DFT results

When C5H9N3O [P21/c] is calculated with r2SCAN+rVV10, the mean Bader charge (C) is 0.45 e, the mean Bader charge (H) is 0.21 e, the mean Bader charge (O) is -1.21 e and the mean Bader charge (N) is -0.97 e.

When NiAs-type iron monoantimonide is calculated with r²SCAN, the mean Bader charge (Fe) is 0.19 e and the mean Bader charge (Sb) is -0.19 e.